DFT results

Crystal  Symmetry  System  Theory  Result
trigonal RhNaRb2Cl6 (10-10) surface  P-3m1, #164  t_film = 12.0 Å  HSE06 hybrid DFT  mean distance to the nearest neighbour 2.587 Å; distance between the film's outermost nuclei 10.07 Å; shortest distance between two atoms 2.352 Å
CdSnGe2O6  C2/c  (001) surface, 10.5 Å film  BLYP  ionization energy 5.5 eV
tetragonal InPt2Hf2Sb  I-42d, #122  -  HSE06 hybrid DFT  computed band gap 1.2 eV
Fr2BiF6  -  (10-11) film, about 8 Å thick (on the ordered crystal's own axes)  r2SCAN meta-GGA  density of states within about 0.2 eV of the Fermi level 0.571 states/eV per atom